DFT results

formula & symmetry & case & method & remark & result \\
\hline
Al3As2Sb & Imm2 & +1.6% uniaxial strain along [100] & HSE06 & - & calculated lowest direct band-gap energy E$_{dir}$ 1.846 eV \\
AlCoPtTi & Pmmm, orthorhombic & - & GGA-PBEsol & - & a 3.505 angstrom; b 3.838 angstrom; cell length c 4.005 angstrom; calculated density 10.14 g/cm3; average nearest-neighbor distance 2.599 angstrom \\
CCr$_4$N$_4$Ti & P3m1, trigonal & - & SevenNet-l3i5 (machine-learned potential) & without LO-TO splitting & ω$_{max}$(Γ) 813 cm⁻¹ \\
CsCuI$_3$ & P6$_3$/mmc, hexagonal & fixed CsMnI$_3$ cell & HSE06 & - & total magnetic moment per atom 0.00 μB/atom \\
BaO$_2$STi & Pm, monoclinic & - & SevenNet-0 (machine-learned potential) & - & heat of formation -2.60 eV/atom \\
VH (vanadium monohydride) & Fm-3m, cubic & fixed CoH cell & WC & - & mean density of states in a window of roughly ±0.2 eV centred on E$_F$ 0.680 states/eV per atom; average band velocity magnitude at E$_F$ 3.699 10⁵ m/s \\
In5P4As & I-4 & - & GGA-PBEsol & - & a 9.357 angstrom; cell length c 5.919 angstrom; calculated density 4.953 g/cm3; average nearest-neighbor distance 2.554 angstrom \\
B2 TaRu & Pm-3m & - & SCAN & - & mean density of states in a window of roughly ±0.2 eV centred on E$_F$ 1.440 states/eV per atom; average band velocity magnitude at E$_F$ 3.211 10⁵ m/s \\